Q: What does DFT-r2SCAN give for Y$_2$Bi$_2$O$_7$ (Fd$\bar{3}$m)?
A: The shortest Bi–O bond length is 2.21 angstrom and the shortest Y–O bond length is 2.34 angstrom.

Q: What does DFT-r2SCAN give for Mg$_4$Pd$_5$Sn (P4/mmm)?
A: The shortest Mg–Pd bond length is 2.74 angstrom and the shortest Pd–Sn bond length is 2.82 angstrom.

Task: estimate the r2SCAN+U result for TlPuSn$_2$Cl$_8$ (P$\bar{1}$).
Answer: shortest Sn–Cl bond length 2.52 angstrom, shortest Pu–Cl bond length 2.71 angstrom and shortest Tl–Cl bond length 3.16 angstrom

Task: estimate the DFT-r2SCAN result for Y$_2$Nb$_3$Ge$_4$ (Pnma).
Answer: shortest Ge–Ge distance 2.61 angstrom, shortest Nb–Ge bond length 2.63 angstrom and shortest Y–Ge bond length 2.86 angstrom

Task: estimate the DFT-r2SCAN result for Sr$_2$AgZn$_4$In$_3$ (P$\bar{4}$m2).
Answer: shortest Zn–In bond length 2.67 angstrom, shortest Ag–Zn bond length 2.69 angstrom and shortest Sr–In bond length 3.49 angstrom

Task: estimate the DFT-r2SCAN result for La$_2$Ti$_2$O$_7$ (C2/m).
Answer: shortest Ti–O bond length 1.81 angstrom and shortest La–O bond length 2.40 angstrom

Task: estimate the DFT-r2SCAN result for NaLi$_2$Mg$_2$SbO$_6$ (C2/m).
Answer: shortest Sb–O bond length 1.98 angstrom, shortest Mg–O bond length 2.07 angstrom, shortest Li–O bond length 2.14 angstrom and shortest Na–O bond length 2.28 angstrom

Task: estimate the DFT-r2SCAN result for ordered In$_{0.0625}$Ga$_{0.875}$Al$_{0.0625}$ (Amm2).
Answer: shortest Ga–Ga distance 2.75 angstrom, shortest Ga–Al bond length 2.80 angstrom and shortest In–Ga bond length 2.88 angstrom

Task: estimate the r2SCAN+U result for Cs$_4$Ag$_3$CuF$_{12}$ (Im$\bar{3}$m).
Answer: shortest Cu–F bond length 1.92 angstrom, shortest Ag–F bond length 2.19 angstrom and shortest Cs–F bond length 3.10 angstrom

Q: What does r2SCAN+rVV10 give for C14H28N2O8 (P-1)?
A: The shortest H–O bond length is 1.05 angstrom, the shortest H–N bond length is 1.07 angstrom, the shortest C–H bond length is 1.08 angstrom and the shortest C–O bond length is 1.22 angstrom.

Q: What does r2SCAN+U give for BaLa$_3$Mn$_4$O$_{10}$ (Cc)?
A: The shortest Mn–O bond length is 1.93 angstrom, the shortest La–O bond length is 2.30 angstrom and the shortest Ba–O bond length is 2.60 angstrom.

Task: estimate the DFT-r2SCAN result for GdCu$_2$O$_4$ (I4$_1$/a).
Answer: shortest Cu–O bond length 1.88 angstrom and shortest Gd–O bond length 2.41 angstrom